[r2SCAN] TiTaN2 (No. 141), Bi(N), alloy with ordered site occupancies: Bader charge of Bi = -0.88 e, magnetic moment of Bi = 0 μB, relaxation volume = 26.8 Å³, shortest Bi-Ti distance = 2.45 Å, shortest Bi-Ta distance = 2.54 Å, shortest Bi-N distance = 2.96 Å
[r2SCAN] IrSi (No. 62), silver diffusing by the vacancy mechanism, replacing iridium, paired with an iridium vacancy, b the shortest and c the longest axis (remark: this method missed its lab check; an upper bound): activation energy of diffusion at a fixed vacancy concentration = 3.23 eV
[RPBE//rev-vdW-DF2] SiHI2 adsorbed on Si-terminated tetragonal WSi2(112) precovered with 6.4 CH per nm², 1.24 nm² cell (remark: the same calculation in rev-vdW-DF2 missed its lab check on clean surfaces; the surface itself rearranges; the layer rearranges into a higher form than its reference, and a lower one may exist): formation energy (against HI(g), SiH4(g) and H2(g)) = -1.39 eV
[PBEsol] θ-TaN(0001), with a full layer of NH in the places of the next N, band of the antisymmetric Ta-N stretch of NH bonded to three Ta (mixed with the skeletal bend at NH bonded to three Ta; the higher in wavenumber of 2 such; 7 modes per cell), lateral cell size 0.9 nm² (remark: not checked against measurements; this method's intensities are noisy here, and weak ones by twofold or more; an idealized termination): infrared intensity (per cell, field normal to the surface) = 0.0 km/mol